First-principles data

Compound; Space group; System; Theory; Remark; Result
Y3PdAuAgIn3; P3; neutral antisite Y on the In sublattice, 27 atoms per supercell; r²SCAN+D3(BJ)-ATM+SOC; -; density of states within about 0.4 eV of the Fermi level 0.463 states/eV per atom
Ni2InSn; Pmm2; neutral missing In atom (next to 2 In, 6 Ni and 1 Sn), 24 atoms per supercell; hybrid DFT (HSE06); -; density of states within about 0.4 eV of the Fermi level 0.406 states/eV per atom
Hf2IrAl3; P63/mmc; Pt replacing Ir, substitution level 1/6; vdW-DF; -; density of states within about 0.4 eV of the Fermi level 0.811 states/eV per atom
Nb3Si2; P4/mbm; -; r²SCAN-L; -; density of states within about 0.4 eV of the Fermi level 0.578 states/eV per atom
TiWCo8Al2; P3m1; neutral missing Co atom (site 1 of 4), 36 atoms per supercell; DFT (r2SCAN); -; "density of states within about 0.4 eV of the Fermi level 0.927 states/eV per atom; spin polarisation near the Fermi level -37.22 %; net spin moment of the cell 38.8 μB; largest spin moment on one atom 1.801 μB"
RhPt3Al4; R3; neutral missing Rh atom, 32 atoms per supercell; HISS; -; density of states within about 0.4 eV of the Fermi level 0.308 states/eV per atom
Heusler TiCo2Al; Fm-3m; Nb replacing Al, 12.5% Nb substitution; SOGGA; -; "density of states within about 0.4 eV of the Fermi level 0.656 states/eV per atom; spin polarisation near the Fermi level 30.21 %; net spin moment of the cell 9.591 μB; largest spin moment on one atom 0.678 μB"
FeMn2S4; Cm; neutral missing S atom (site 2 of 3), 28 atoms per supercell; hybrid DFT (HSE06); -; "density of states within about 0.4 eV of the Fermi level 0.174 states/eV per atom; spin polarisation near the Fermi level -3.82 %; net spin moment of the cell 2.098 μB; largest spin moment on one atom 4.299 μB"
Ti2Bi; I4/mmm; -; DFT (r2SCAN); -; density of states within about 0.4 eV of the Fermi level 1.109 states/eV per atom
In2S; R-3m; neutral S vacancy, 24-atom cell; hybrid DFT (HSE06); -; density of states within about 0.4 eV of the Fermi level 0.318 states/eV per atom
Rh5Ge2Si; Pbam; -; DFT (r2SCAN); -; density of states within about 0.4 eV of the Fermi level 0.491 states/eV per atom
Ti3Nb2Al2C3; R-3m; -; r²SCAN-L; -; density of states within about 0.4 eV of the Fermi level 0.362 states/eV per atom
MgHfBi; I4/mmm; -; HISS; -; "density of states within about 0.4 eV of the Fermi level 0.367 states/eV per atom; shear modulus (Hill average) 34.56 GPa; Young's modulus (Hill average) 88.71 GPa; elastic constant C11 102.2 GPa; elastic constant C12 53.61 GPa; elastic constant C13 43.74 GPa"
Be12Pd; I4/mmm; Cd replacing Pd, substitution level 1/4; v2-sregTM; -; density of states within about 0.4 eV of the Fermi level 0.206 states/eV per atom
CaPdPtGe2; I-4m2; -; HISS; -; density of states within about 0.4 eV of the Fermi level 0.383 states/eV per atom
MgLu3Rh3ZnCu; Pm; -; BEEF-vdW; -; density of states within about 0.4 eV of the Fermi level 0.450 states/eV per atom
V4CP2N; P-3m1; neutral antisite N on the P sublattice, 32 atoms per supercell; hybrid DFT (HSE06); -; density of states within about 0.4 eV of the Fermi level 0.416 states/eV per atom
Nb2RuIr9; P4/mmm; neutral antisite Ru on the Nb sublattice, 48 atoms per supercell; DFT (r2SCAN); -; density of states within about 0.4 eV of the Fermi level 0.731 states/eV per atom
Ti3Ta3Si4; C2; In substituting for Si (site 3 of 3), 1 in 12; DFT (r2SCAN); -; density of states within about 0.4 eV of the Fermi level 0.373 states/eV per atom
TaRuSi; Pnma; neutral missing Ta atom, 24 atoms per supercell; hybrid DFT (HSE06); -; density of states within about 0.4 eV of the Fermi level 0.428 states/eV per atom
In4Au3SnBi; P3m1; Ge replacing In (site 4 of 4), substitution level 1/16; hybrid DFT (HSE06); -; density of states within about 0.4 eV of the Fermi level 0.306 states/eV per atom
CrPd4Au4; I4/mmm; neutral antisite Cr on the Au sublattice, 27 atoms per supercell; DFT (r2SCAN); not the ground state; "density of states within about 0.4 eV of the Fermi level 0.705 states/eV per atom; spin polarisation near the Fermi level 44.52 %; net spin moment of the cell 15.97 μB; largest spin moment on one atom 3.706 μB"
CoPd2GeSb7; P1; -; hybrid DFT (HSE06); -; density of states within about 0.4 eV of the Fermi level 0.320 states/eV per atom
Sc4As3Se; Cmmm; S replacing Se, substitution level 1/4; hybrid DFT (HSE06); -; density of states within about 0.4 eV of the Fermi level 0.209 states/eV per atom
Ti6Ir5; Cmmm; neutral Ir interstitial, 33 atoms per supercell; hybrid DFT (HSE06); -; density of states within about 0.4 eV of the Fermi level 0.475 states/eV per atom
Zr3RhNiAuZn3; P3; -; HISS; -; density of states within about 0.4 eV of the Fermi level 0.510 states/eV per atom
Pt2ZnGa2; P-3m1; Cu replacing Zn, substitution level 1/6; DFT (PBEsol); -; density of states within about 0.4 eV of the Fermi level 0.323 states/eV per atom
MAX-phase Ti2GaN; -; In replacing Ga, substitution level 1/8; GAM; -; density of states within about 0.4 eV of the Fermi level 0.452 states/eV per atom
Sc4RuRh2Sn; R-3m; Bi replacing Sn, substitution level 1/4; BEEF-vdW; -; density of states within about 0.4 eV of the Fermi level 0.529 states/eV per atom
La3Pt3Ge; P-1; -; EV93; -; density of states within about 0.4 eV of the Fermi level 0.755 states/eV per atom
GaBSb2; R3m; -; DFT (PBEsol); -; density of states within about 0.4 eV of the Fermi level 0.113 states/eV per atom
TiPdTe4; P-3m1; Zr replacing Ti, substitution level 1/4; r²SCAN+rVV10; -; density of states within about 0.4 eV of the Fermi level 0.549 states/eV per atom